Calculated properties

| formula | case | method | remark | lower bound on the base-10 logarithm of the uptake rate on Ru(0001) relative to SiO2 at 150 °C | lower bound on the base-10 logarithm of the uptake rate on Ru(0001) relative to SiO2 at 250 °C | lower bound on the base-10 logarithm of the uptake rate on Ru(0001) relative to SiO2 at 350 °C | log10(uptake rate on Ru(0001) / uptake rate on SiO2) at 150 °C, upper limit | log10(uptake rate on Ru(0001) / uptake rate on SiO2) at 250 °C, upper limit | log10(uptake rate on Ru(0001) / uptake rate on SiO2) at 350 °C, upper limit |
|---|---|---|---|---|---|---|---|---|---|
| bare Ru(0001) surface relative to amorphous SiO2 with 4.1 OH nm⁻² | initial uptake of tricarbonyl(1,3-cyclohexadiene)ruthenium after the inhibitor acetylacetone (enol) (100 Pa; a layer with a one-molecule gap in each cell wherever it stays), precursor pressure of 10 Pa | transition-state theory on optB88-vdW//r2SCAN+rVV10 (no better than guessing on published processes) | r2SCAN+rVV10 missed its lab check on sticking probabilities; first steps on ideal surfaces, not a film's selectivity; one patch of a glass that a learned potential made; the limits are for a further step that takes 1 s or no time; the slab has a lower form; this approach missed its lab check on selectivity; uptake on Ru(0001) may be too high; uptake on SiO2 may be too low | 1.5 | 2.3 | 2.8 | 10.0 | 10.7 | 9.7 |